diniobium carbide (Nb2C) (P-3m1); PET-OMat-S (machine-learned potential); volume: 14.3 Å³ per atom
ZnVO3 (Cmcm); r²SCAN (remark: doubtful); mean electron effective mass: 1.85 electron masses